First-principles data

When half-Heusler RhScTe is calculated with r2SCANh, the ε∞ is 13.61, the min ω_opt(Γ) is 173 cm⁻¹ and the maximum phonon frequency ω_max at Γ (with NAC) is 257 cm⁻¹.
When SnTi₂O₆ (space group P-31m, No. 162) is calculated with DFT-r2SCAN, the ε∞ is 5.65, the min ω_opt(Γ) is -23 cm⁻¹ and the maximum phonon frequency ω_max at Γ (with NAC) is 768 cm⁻¹.
We ran r2SCANh on sodium zinc orthosilicate (Na₂ZnSiO₄) (space group Pc, No. 7) and found that its ε∞ is 2.56, its min ω_opt(Γ) is 101 cm⁻¹ and its maximum phonon frequency ω_max at Γ (with NAC) is 1002 cm⁻¹.
When W₅Li₇O₁₆ (space group P1, No. 1) is calculated with HSE06, on the structure from r2SCAN+U+rVV10, the ε∞ is 4.38.
When InBa₂SbSe₅ (space group Cmc2₁, No. 36) is calculated with DFT-r2SCAN, the ε∞ is 7.64.
When epsilon-Ag2V4O11 (space group C2/m) is calculated with DFT-HSE06, the ε∞ is 5.06, the min ω_opt(Γ) is 49 cm⁻¹ and the maximum phonon frequency ω_max at Γ (with NAC) is 1076 cm⁻¹.
When sodium metagallate (NaGaO₂) (space group R-3m, No. 166) is calculated with r2SCANh, the ε∞ is 3.19, the min ω_opt(Γ) is 180 cm⁻¹ and the maximum phonon frequency ω_max at Γ (with NAC) is 645 cm⁻¹.
When orthorhombic scandium tungstate is calculated with r2SCANh, the ε∞ is 2.89, the min ω_opt(Γ) is 31 cm⁻¹ and the maximum phonon frequency ω_max at Γ (with NAC) is 1049 cm⁻¹.
We ran PBE0 on Na₂ErCO₇P (space group P2₁/m, No. 11) and found that its ε∞ is 2.32, its min ω_opt(Γ) is 35 cm⁻¹ and its maximum phonon frequency ω_max at Γ (with NAC) is 1738 cm⁻¹.
When perovskite gadolinium orthogallate is calculated with HSE06, on the structure from r2SCAN, the ε∞ is 4.17.
When CaGe₂O₅ (space group P-1, No. 2) is calculated with DFT-r2SCAN, the ε∞ is 3.54, the min ω_opt(Γ) is 102 cm⁻¹, the maximum phonon frequency ω_max at Γ (with NAC) is 875 cm⁻¹ and the average frequency ω_avg of the polar lattice vibrations is 252 cm⁻¹.
We ran DFT-r2SCAN on diopside (calcium magnesium disilicate) and found that its ε∞ is 2.85, its min ω_opt(Γ) is 114 cm⁻¹ and its maximum phonon frequency ω_max at Γ (with NAC) is 1136 cm⁻¹.
When thortveitite-type dicalcium diarsenate is calculated with DFT-HSE06, the ε∞ is 2.75, the min ω_opt(Γ) is -23 cm⁻¹ and the maximum phonon frequency ω_max at Γ (with NAC) is 1010 cm⁻¹.
When Na7SbO6 (space group R3) is calculated with r2SCANh, the ε∞ is 2.77, the min ω_opt(Γ) is 76 cm⁻¹ and the maximum phonon frequency ω_max at Γ (with NAC) is 628 cm⁻¹.
We ran DFT-r2SCAN on Mg₂BaS₃ (space group Immm, No. 71) and found that its ε∞ is 4.64.
We ran r2SCANh on CaCdO2 (space group P4/mmm) and found that its ε∞ is 4.32, its min ω_opt(Γ) is 139 cm⁻¹ and its maximum phonon frequency ω_max at Γ (with NAC) is 535 cm⁻¹.